According to HISS, a neutral N-on-C antisite (next to 1 H) in a sheet of CuC3NH4I (40-atom cell) (remark: doubtful) has an ionization potential of 5.32 eV.
At the HSE level, a (100)-oriented ordered Cd₀.₄Zn₀.₆S₀.₆Se₀.₄ surface (Imm2) (t_film = 6.0 Å) shows an ionization potential of 6.25 eV.
At the TASK level, a (100)-oriented BeCdSe₂ surface (Pna2₁) (t_film = 10.1 Å) shows an ionization potential of 6.09 eV.
At the DFT-LDA level, a (11-20)-oriented Ti₂SnO₆ surface (P-31m) (t_film = 10.0 Å) shows an ionization potential of 7.69 eV.
At the DFT-LDA level, the (11-20) surface of LaAgSeTe (R-3m) (11.8 Å film) shows an ionization potential of 4.75 eV.
According to rVV10, a two-dimensional crystal of ordered SnS₁.₂Se₀.₈ (C2/m) (1-layer) has an ionization potential of 6.31 eV.
At the r²SCAN+rVV10 level, neutral V_Se in a sheet of HgSe (32 atoms/cell) (remark: doubtful) shows an ionization potential of 5.46 eV.
At the WC level, a (001)-oriented AlP surface (P4₂/mnm) (t_film = 15.6 Å) shows an ionization potential of 5.55 eV.
At the DFT-LDA level, the (100) surface of Hg5SeTe4 (I-4) (10.2 Å film) shows an ionization potential of 5.43 eV.
According to GGA-PBEsol, a (111)-oriented Rb₂ReBr₆ surface (Fm-3m) (t_film = 12.1 Å) (remark: not the ground state) has an ionization potential of 5.23 eV.
According to r²SCAN, a (100)-oriented ordered Mg₀.₂Cd₀.₈Se surface (I-4) (t_film = 19.1 Å) has an ionization potential of 5.82 eV.
According to r²SCAN+rVV10, neutral Pb_Ca in a sheet of Ca₂PbBr₆ (27 atoms/cell) has an ionization potential of 7.33 eV.
At the HSE06+D3(BJ) level, a two-dimensional crystal of AuGaTe₂ (Ibam) (1-layer) shows an ionization potential of 5.86 eV.
According to sX-LDA, a two-dimensional crystal of Bi₄Sb₂SeTe₈ (Cm) (1-layer) (remark: doubtful) has an ionization potential of 5.75 eV.
According to mTASK, a (001)-oriented Ag₂SO₃ surface (P2₁/c) (t_film = 14.1 Å) has an ionization potential of 5.58 eV.
At the N12 level, a (11-20)-oriented InGa₄N₂As₃ surface (R3m) (t_film = 3.7 Å) shows an ionization potential of 5.14 eV.
At the r²SCAN+rVV10 level, a (111)-oriented Cs₂PoI₆ surface (Fm-3m) (t_film = 6.8 Å) shows an ionization potential of 6.11 eV.
At the TASK level, the (110) surface of Fr2Se3 (Cmc21) (6.5 Å film) shows an ionization potential of 3.57 eV.
At the r²SCAN level, a (110)-oriented half-Heusler TiNiGe surface (F-43m) (t_film = 7.9 Å) shows an ionization potential of 4.22 eV.
At the HSE level, the (010) surface of MgTe2 (Pnnm) (17.6 Å film) shows an ionization potential of 5.19 eV.
At the r²SCAN level, a (010)-oriented ordered Ga₀.₂Al₀.₈P₀.₈As₀.₂ surface (Cm) (t_film = 5.8 Å) shows an ionization potential of 5.73 eV.
According to r²SCAN+D3(BJ), a (100)-oriented HfSi₂C₃ surface (Imm2) (t_film = 9.6 Å) has an ionization potential of 4.50 eV.
At the GAM level, the (010) surface of CdZn3S4 (Cm) (5.8 Å film) shows an ionization potential of 6.22 eV.
At the GGA-PBEsol level, the (100) surface of NdSF (P4/nmm) (3.9 Å film) shows an ionization potential of 5.36 eV.
At the GGA-PBEsol level, a (100)-oriented Pb₃Sn₂S₄Se surface (I4mm) (t_film = 6.2 Å) (remark: doubtful: the cells may differ in a second way, such as a distortion that only some of them made, so their differences needn't come from the stated change) shows an ionization potential of 4.08 eV.
At the r²SCAN level, a (010)-oriented Ba₂HgPSb surface (P2₁/m) (t_film = 11.7 Å) shows an ionization potential of 3.77 eV.
According to HSE03, a (100)-oriented InAl₂As₂Sb surface (I-4m2) (t_film = 8.5 Å) has an ionization potential of 5.23 eV.
At the r²SCAN level, a (010)-oriented Hf₂Ni₂AlSb surface (I-42d) (t_film = 10.5 Å) shows an ionization potential of 4.08 eV.
At the DFT-LDA level, a two-dimensional crystal of TiGeTe₄ shows an ionization potential of 4.86 eV.
According to DFT-LDA, a (111)-oriented vacancy-ordered double perovskite Cs₂ZrCl₆ surface (t_film = 12.0 Å) has an ionization potential of 6.87 eV.
According to GGA-PBEsol, a (100)-oriented AgVF₆ surface (C2/m) (t_film = 7.8 Å) has an ionization potential of 7.60 eV.
At the HSE level, a (100)-oriented Ca₂MoO₅ surface (C2) (t_film = 12.9 Å) shows an ionization potential of 6.30 eV.